{"compound": "α-B2O3", "space_group": "P3121", "method": "r2SCAN", "density [g/cm³]": 2.53, "energy above competing phases [meV/atom]": -1284, "cohesive energy [eV/atom]": 6.72, "experiment": "density 2.56 g/cm³ (B2O3-I (hexagonal)), cohesive energy 6.4718 eV per atom (hexagonal, 0 K)"}
{"compound": "orthorhombic calcium iridium nitride Ca3IrN3", "space_group": "Cmcm, #63", "method": "r2SCAN", "density [g/cm³]": 5.41, "energy above competing phases [meV/atom]": -12, "cohesive energy [eV/atom]": 4.80, "states at Fermi level [per eV per atom]": 0.42}
{"compound": "rhombohedral Mg2AlB4O", "space_group": "R-3m, #166", "method": "r2SCAN", "density [g/cm³]": 3.11, "energy above competing phases [meV/atom]": 24, "cohesive energy [eV/atom]": 5.18, "states at Fermi level [per eV per atom]": 0.05}
{"compound": "tetragonal intermetallic HfPd2Ag3", "space_group": "P4/nmm, #129", "method": "r2SCAN", "density [g/cm³]": 11.81, "energy above competing phases [meV/atom]": 40, "cohesive energy [eV/atom]": 4.25, "states at Fermi level [per eV per atom]": 0.35}
{"compound": "orthorhombic ruthenium beryllium silicide RuBeSi", "space_group": "Fdd2, #43", "method": "r2SCAN", "density [g/cm³]": 6.87, "energy above competing phases [meV/atom]": -116, "cohesive energy [eV/atom]": 5.57}
{"compound": "Na3CaFe2(PO4)3", "space_group": "R-3c", "method": "r2SCAN+U", "density [g/cm³]": 3.34, "energy above competing phases [meV/atom]": 40}
{"compound": "orthorhombic palladium platinum phosphide PdPt2P6", "space_group": "Pbca, #61", "method": "r2SCAN+rVV10", "density [g/cm³]": 8.09, "energy above competing phases [meV/atom]": 16, "cohesive energy [eV/atom]": 4.90}
{"compound": "orthorhombic zinc chromium tin nitride Zn7CrSn4N12", "space_group": "Pmn21, #31", "method": "MS2", "density [g/cm³]": 6.26}
{"compound": "rhombohedral barium bismuth oxide Ba7Bi8O24", "space_group": "R32, #155", "method": "r2SCAN", "density [g/cm³]": 7.77, "energy above competing phases [meV/atom]": 9, "cohesive energy [eV/atom]": 4.45, "states at Fermi level [per eV per atom]": 0.12}
{"compound": "PbCoSiO4", "space_group": "Cc", "method": "r2SCAN+U", "density [g/cm³]": 5.88, "energy above competing phases [meV/atom]": 3}
{"compound": "rhombohedral V3Ru3Os2CuGe", "space_group": "R3m, #160", "method": "r2SCAN", "density [g/cm³]": 12.17, "energy above competing phases [meV/atom]": 63, "cohesive energy [eV/atom]": 5.95, "states at Fermi level [per eV per atom]": 0.15}
{"compound": "SrLa2Si2S2", "space_group": "R-3m", "method": "PBEsol", "density [g/cm³]": 4.89, "energy above competing phases [meV/atom]": -11, "states at Fermi level [per eV per atom]": 0.26}